First-principles data

When (3-aminopropyl)triethoxysilane adsorbed on amorphous SiO$_{2}$ with 4.1×10¹⁴ OH/cm² (1.45 nm² surface unit cell, gas-phase pressure of 10 Pa) is calculated with transition-state theory on ωB97M-V//r²SCAN+rVV10 (remark: not checked against measurements; one patch of a glass that a learned potential made; the slab has a lower form), the log10 of the equilibrium fractional coverage by the intact molecule, ignoring reactions (250 °C) is -1.4.
We ran transition-state theory on rev-vdW-DF2//r²SCAN+rVV10 on bis(cyclopentadienyl)ruthenium adsorbed on OH- and NH-terminated β-Si$_{3}$N$_{4}$(0001) (6.0 OH/nm², 6.0 NH/nm²) (1.50 nm² surface unit cell, gas-phase pressure of 10 Pa) (remark: not checked against measurements; the slab has a lower form) and found that its log10 of the equilibrium fractional coverage by the intact molecule, ignoring reactions (250 °C) is -8.5.
We ran transition-state theory on r²SCAN+rVV10 on HfCl4 adsorbed on a full inhibitor layer of p-toluidine (bound by toluidine → C7H8N* + ½ H2; 2.0 per nm²), less one molecule per cell, on clean (110) facet of W (1.48 nm² surface unit cell, gas-phase pressure of 10 Pa) (remark: not checked against measurements; with estimated vibrations) and found that its log10 of the equilibrium fractional coverage by the intact molecule, ignoring reactions (250 °C) is 0.0.